Compound	Case	Method	Remark	log10 γ (reaction probability per gas-phase collision with the surface, no blocking by the layer, 300 °C)
HCHO(ads) → HCO(ads) + H(ads) on Ru(0001) at a PF3 precoverage of 2.9 nm⁻²	lateral cell area: 1.02 nm²	harmonic transition-state theory on optB88-vdW//rev-vdW-DF2	the same calculation in rev-vdW-DF2 missed its lab check on clean surfaces' barriers; any barrier to entering the layer is left out	0.0
CH3CH2I* → CH2CH2I* + H* on acac-precovered Mo(110) (2.3 acac/nm²)	1.75 nm² cell, acac: acetylacetonate	harmonic transition-state theory on rev-vdW-DF2	this method missed its lab check on clean surfaces' barriers; the layer has a lower arrangement that the search missed; the path may rise further; any barrier to entering the layer is left out; only an estimate, as no saddle converged; may be too fast, as any rise to the separated fragments isn't counted; a reactant or product has no intact minimum; further bonds break past the saddle	0.0
conversion of adsorbed CH3CH2I to adsorbed CH2CH2I plus adsorbed hydrogen on Ir(111) covered beforehand by 1.9 hfac per nm²	1.61 nm² cell, hfac: hexafluoroacetylacetonate	harmonic transition-state theory on r2SCAN+rVV10//rev-vdW-DF2	the same calculation in rev-vdW-DF2 missed its lab check on clean surfaces' barriers; any barrier to entering the layer is left out	0.0
the reaction HI* → H* + I* on Rh(111) precovered with 2.5 Me-amd per nm²	1.57 nm² cell, Me-amd: N,N'-dimethylacetamidinate	harmonic transition-state theory on optB88-vdW//rev-vdW-DF2	the same calculation in rev-vdW-DF2 missed its lab check on clean surfaces' barriers; any barrier to entering the layer is left out; the saddle is mainly another motion than the bond's breaking	0.0